Calculated properties

| Formula | Symmetry | System | Theory | Remark | Result |
|---|---|---|---|---|---|
| In2GeTe(001) | I-42d, No. 122 | outermost layer half a layer of In, subsurface GeTe, from the bulk band edges | r²SCAN+rVV10 | - | ionization energy 4.59 eV |
| β-Ga2O3 | - | pair made of C substituting for O and Sn substituting for Ga | HSE06 | - | net spin magnetic moment ms at defect charge +1 0 Bohr magnetons; net spin magnetic moment ms at defect charge -1 0 Bohr magnetons |
| pilsenite (Bi4Te3) | R-3m, No. 166 | (10-11) surface, outermost layer Te, subsurface Bi | r²SCAN+rVV10 | - | mean in-plane tensile surface stress 0.6 N/m |
| scheelite-type LiScF4(101) | - | outermost layer F, subsurface F, Li and F, from the bulk band edges | HSE06 | - | CBM depth below vacuum 2.17 eV |
| IrSbTe | P213 | Ir vacancy, in the growth that favours it most | r²SCAN with HSE06 band edges | - | defect formation energy at the valence band maximum (q = 0) 2.35 eV; defect formation energy at the valence band maximum (q = -1) 3.08 eV; defect formation energy at the valence band maximum (q = -2) 3.92 eV |
| CuBS2 | I-42d | S on B's site | r²SCAN with HSE06 band edges | further charges may be stable | no. of unpaired e⁻ (charge 0) 1; no. of unpaired e⁻ (charge -1) 0.00; no. of unpaired e⁻ (charge -2) 1; no. of unpaired e⁻ (charge -3) 0.00 |
| CaBe13 | Fm-3c | (111) surface, ending in half a plane of Be over 3 Be and Be | r²SCAN | - | vacuum work function 4.52 eV |
| 4H-SiC | P6_3mc, No. 186 | pair made of vanadium substituting for Si and a C self-interstitial | HSE06 | another spin is within 0.1 eV | net spin magnetic moment ms at defect charge +1 2 Bohr magnetons |
| eta-carbide-type Mo3Fe3N | - | Al at infinite dilution | r²SCAN | it replaces Fe | solution energy referenced to the solute chemical potential at saturation 0.85 eV; misfit volume ΔV 1.2 Å³ per solute atom |
| KBiS2 | R-3m, No. 166 | Ba substituting for K | r²SCAN+rVV10 with HSE06 band edges | - | (0/+) defect level above the top of the valence band 2.13 eV; (0/+) defect level below the bottom of the conduction band 0.00 eV |
| Y3Ru | Pnma, No. 62 | neutral Y monovacancy, 8d (0.17, 0.07, 0.67), Y-rich chemical potentials | r²SCAN | - | defect formation enthalpy ΔHf 2.32 eV |
| BaSn2O2(OH)2 | P21/m | (10-1) surface, ending in H (out of OH) over O (out of OH) and H, from the bulk band edges | HSE06 | - | CBM depth below vacuum 1.84 eV |
| half-Heusler ScNiBi | - | H interstitial, growth conditions most conducive to defect formation | r²SCAN with HSE06 band edges | further charges may be stable | formation energy for EF in the middle of the band gap 1.60 eV |
| BaTa2O6 | P-31m, No. 162 | Fe substituting for Ta | HSE06 | - | (0/+) defect level above the top of the valence band 0.55 eV; (0/+) defect level below the bottom of the conduction band 5.38 eV; (-/0) defect level above the top of the valence band 1.77 eV; (-/0) defect level below the bottom of the conduction band 4.16 eV; (2-/-) defect level above the top of the valence band 2.23 eV; (2-/-) defect level below the bottom of the conduction band 3.70 eV |
| Bi1.75Ru0.25Te3 | R-3m | random alloy | r²SCAN+rVV10 | - | mean atomic volume 33.4 Å³ per atom |
| CaMnSn(101) | P4/nmm, No. 129 | outermost layer Sn, subsurface Mn, from the bulk band edges | HSE06 | - | ionization energy 4.61 eV |
| AgHgSI | Pmma | Ag migration by the vacancy mechanism, charge: 1, path: the easiest | r²SCAN+rVV10 on a learned potential's paths | - | migration energy ΔEm 0.25 eV |
| NdBr3 | Cmcm, No. 63 | - | r²SCAN+rVV10 | 4f levels left out | E_exf per unit area 15.1 meV/Å²; E_exfol/atom 71 meV per atom; depth of the monolayer valence band maximum below the vacuum level 7.21 eV; monolayer electron affinity 3.81 eV; layer thickness between outermost atomic planes 4.37 Å |
| CuFeS2 | I-42d, No. 122 | - | r²SCAN | - | closest Fe–S contact distance 2.26 Å; closest Cu–S contact distance 2.28 Å |
| ZrS2 | R-3m, No. 166 | H interstitial, growth conditions most conducive to defect formation | r²SCAN+rVV10 with HSE06 band edges | - | defect formation energy at the valence band maximum (q = +1) -0.19 eV; defect formation energy at the valence band maximum (q = 0) 1.43 eV; defect formation energy at the valence band maximum (q = -1) 3.17 eV |
| M'-type YTaO4 | - | Ta/Y site exchange, charge: 0 | r²SCAN | - | antisite pair formation energy (nearby sites) 2.64 eV |
| Bi4(P2Se6)3(-111) | P-1, No. 2 | outermost layer 6 Se, subsurface Se, from the bulk band edges | r²SCAN+rVV10 | - | ionization energy 5.92 eV |
| μ-Nb6Fe7 | R-3m, No. 166 | neutral Fe monovacancy, Wyckoff position 3a at (0, 0, 0), Fe-rich limit | r²SCAN | - | defect formation enthalpy ΔHf 2.36 eV |
| Y3CuGeS7 | P6_3, No. 173 | H interstitial, growth conditions most conducive to defect formation | r²SCAN with HSE06 band edges | - | formation energy for EF in the middle of the band gap 1.94 eV |
| diamond-cubic Ge | Fd-3m, No. 227 | Ga-vacancy complex | r²SCAN | - | (2-/-) defect level above the top of the valence band 0.26 eV; (3-/2-) defect level above the top of the valence band 0.45 eV |
| Ca3Al2P4 | C2/c, No. 15 | Al-on-Ca antisite defect, at (0, 0.1, 0.25) on a 4e lattice site | DD-RSH-CAM | - | (0/+) defect level above the top of the valence band 1.37 eV; (0/+) defect level below the bottom of the conduction band 0.75 eV; (-/0) defect level above the top of the valence band 1.62 eV; (-/0) defect level below the bottom of the conduction band 0.51 eV |
| Cs3Tl2Cl9(10-11) | R-3c, No. 167 | outermost layer Cl (out of CsCl3), subsurface CsCl2 (out of CsCl3) and Tl | r²SCAN+rVV10 | - | E_surf 0.24 J/m2 |
| YCuTeS | P2_1/c, No. 14 | N substituting for Te | HSE06 | - | (-/0) defect level above the top of the valence band 0.01 eV; (-/0) defect level below the bottom of the conduction band 1.12 eV |
| Y3Cu4Ge4(100) | Immm, No. 71 | outermost layer Y3Cu4Ge4, subsurface Y3Cu4Ge4 | r²SCAN | - | mean in-plane tensile surface stress 1.5 N/m |
| Sc2TeO6 | P4_2/mnm, No. 136 | F substituting for O, 4f site at (0.29, 0.29, 0) | HSE06 | - | (-/+) defect level above the top of the valence band 2.85 eV; (-/+) defect level below the bottom of the conduction band 1.50 eV |
| CuMgZnF6(001) | P4_2nm, No. 102 | outermost layer ZnF2, subsurface MgF2, from the bulk band edges | r²SCAN | - | CBM depth below vacuum 5.12 eV |
| monoclinic ZrO2 | - | Mg interstitial migration, q = +2 | HSE06 | this method missed its lab check | migration energy for three-dimensional diffusion 2.40 eV |